DFT results

Calculations on Ta₃W₂Pd (space group P4/mmm) with DFT (r2SCAN) (remark: metallic, and in good metals electrons carry most of the heat) yield a bulk over shear modulus of 3.78, a longitudinal sound speed of 4.38 km/s, a transverse sound speed of 1.94 km/s, a mean sound speed of 2.19 km/s, a Debye temperature of 254 K and a minimum lattice thermal conductivity of 0.70 W/(m K). With DFT (r2SCAN), we obtain for Mn₂FeInC (space group P4/mmm) a field gradient Vzz (Mn) of -9.20 ×10²¹ V/m², a field gradient's asymmetry (Mn) of 0.09, a quadrupole coupling size (Mn) of 73.4 MHz, a highest NQR line (Mn) of 22.0 MHz, a field gradient Vzz (Fe) of -6.81 ×10²¹ V/m² and a field gradient's asymmetry (Fe) of 0.15. With r2SCAN+rVV10, we obtain for RbPbScCl6 (space group P-31c) an energy above hull of 46 meV/atom, a cohesive energy of 3.89 eV/atom, a density of 3.17 g/cm³ and a formation energy with spin-orbit coupling of -2.072 eV/atom. Calculations on La₂SbS₅ (space group Pbam) with DFT (r2SCAN) yield a theoretical band gap with spin-orbit coupling of 0.00 eV. Calculations on Y₃CoGe₇ (space group Amm2) with DFT (r2SCAN) yield a resistivity times mean free path along worst axis of 60.1 ×10⁻¹⁶ Ω m². Calculations on La₆Mg₂₃P (space group Fm3̄m) with DFT (r2SCAN) yield a mean Bader charge (La) of 1.14 e, a mean Bader charge (Mg) of -0.22 e and a mean Bader charge (P) of -1.90 e. With DFT (r2SCAN), we obtain for CeY₂Cu₂Al₇ (space group R3̄m) a plasma frequency of 3.10 eV, a rms Fermi velocity of 3.89 ×10⁵ m/s, a resistivity times mean free path of 21.5 ×10⁻¹⁶ Ω m², a lowest plasma frequency of 2.39 eV, a highest plasma frequency of 3.39 eV and a resistivity times mean free path along best axis of 17.9 ×10⁻¹⁶ Ω m². With DFT (r2SCAN), we obtain for Rh₆SiB₃ (space group P2₁/m) an interband ε2 (0.5 eV) of 94, an interband ε2 (0.75 eV) of 64, an interband ε2 (1 eV) of 42, an interband ε2 (1.25 eV) of 31, an interband ε2 (1.5 eV) of 22 and an interband ε2 (2 eV) of 15. With DFT (r2SCAN), we obtain for Ca₃La₄O₉ (space group R3) an electron mass (in the ab plane) of 0.74 m_e and an electron mass (along c) of 0.80 m_e. Calculations on Ba₂Mg₃Al (space group R3̄m) with DFT (r2SCAN) yield a unscreened plasma energy of free electrons of 3.37 eV, a least unscreened plasma energy over polarisations of 3.19 eV, a lowest plasmon of 9.38 eV, a plasmonic quality −ε1/ε2 at 633 nm of 0.46, a sunlight absorbed by an opaque piece of 36 % and a daylight through a 10 nm film of 35 %. Calculations on La₃Ni₄Al₄ (space group I4̄3m) with DFT (r2SCAN) yield a quadrupole coupling size (Ni) of 2.19 MHz, a highest NQR line (Ni) of 1.10 MHz, a field gradient Vzz (Al) of -3.26 ×10²¹ V/m², a field gradient's asymmetry (Al) of 0.00, a quadrupole coupling size (Al) of 11.6 MHz and a highest NQR line (Al) of 3.47 MHz. Calculations on Y3Mg3RhCu2 (space group P-62m) with DFT (r2SCAN) yield a field gradient Vzz (Rh) of 1.99 ×10²¹ V/m², a field gradient's asymmetry (Rh) of 0.00, a field gradient Vzz (Cu) of 1.07 ×10²¹ V/m², a field gradient's asymmetry (Cu) of 0.00, a quadrupole coupling size (Cu) of 5.70 MHz and a highest NQR line (Cu) of 2.85 MHz. With r2SCAN+rVV10, we obtain for C12H13N3O6 (space group P21) an electron mass (along b) of 7.0 m_e and an electron mass (along a) of 20 m_e. With r2SCAN+rVV10 shifted to the HSE06 gap, we obtain for TlAgB2Br8 (space group R-3) an onset of direct absorption at 1 per μm of 4.97 eV, a theoretical onset above band gap of 0.36 eV, an onset of direct absorption at 10 per μm of 5.40 eV, a direct absorption at 589 nm of 0.00 per μm and an efficiency of an ideal solar cell 0.5 μm thick by direct absorption of 0.0 %. With DFT (r2SCAN), we obtain for Zn3FeCr8S16 (space group R3m) an electrons per atom (filled shells, Zn 3d) of 10, a band centre from the valence band top (filled shells, Zn 3d) of -7.35 eV, an electrons per atom (filled shells, Fe 3d) of 6.4, a band centre from the valence band top (filled shells, Fe 3d) of -3.18 eV, an electrons per atom (filled shells, Cr 3d) of 4.7 and a band centre from the valence band top (filled shells, Cr 3d) of -2.75 eV. Calculations on V₂MoSiO₆ (space group P1) with r2SCAN+U yield a mean spins with what they induce (Mo) of 3 μB. Calculations on Y3Mg8 (space group R-3m) with DFT (r2SCAN) yield an elastic constant (C11) of 90.6 GPa, an elastic constant (C12) of 20.8 GPa, an elastic constant (C13) of 17.6 GPa, an elastic constant (C33) of 85.6 GPa, an elastic constant (C44) of 25.3 GPa and an elastic constant (C14) of -14.0 GPa. Calculations on BaSrCa₂Te₄ (space group P2/m) with r2SCAN+rVV10 yield a bulk over shear modulus of 1.63, a longitudinal sound speed of 3.82 km/s, a transverse sound speed of 2.22 km/s, a mean sound speed of 2.46 km/s, a Debye temperature of 222 K and a minimum lattice thermal conductivity of 0.42 W/(m K). With r2SCAN+U shifted to the HSE06 gap, we obtain for LiCd₂MoF₈ (space group Cmmm) a refractive index at long wavelengths of 1.56, an electronic permittivity of 2.44, a refractive index at 589 nm of 1.58, a birefringence at long wavelengths of 0.034, a birefringence at 589 nm of 0.036 and a Abbe number of 52. Calculations on TeSe₂ (space group P2₁) with r2SCAN+rVV10 yield a nearest neighbours (Se–Se) of 2.40 Å and a nearest neighbours (Te–Se) of 2.61 Å. With r2SCAN+rVV10, we obtain for C14H5AsO5S2W (space group P-1) a mean Bader basin volume (W) of 14.0 Å³, a mean Bader basin volume (H) of 6.5 Å³, a mean Bader basin volume (C) of 11.3 Å³, a mean Bader basin volume (As) of 21.5 Å³, a mean Bader basin volume (O) of 19.8 Å³ and a mean Bader basin volume (S) of 25.0 Å³. Calculations on RbCaSnCl₅ (space group C2/c) with r2SCAN+rVV10 yield a volume of 32.4 Å³/atom. With r2SCAN+rVV10, we obtain for C₈H₄Cu₃N₇ (space group C2/c) an electron mass (at 12° from c) of 16 m_e, an electron mass (along b) of 27 m_e and an electron mass (at 12° from the normal to the bc plane) of 28 m_e. Calculations on Ni₅(TeO₃)₄Cl₂ (space group C2/c) with r2SCAN+U+rVV10 yield a hole density of states mass of 9.0 m_e, an effective density of valence states at 300 K of 6.7e+20 per cm³ and a distance to the next valence band of its spin of 0.00 eV.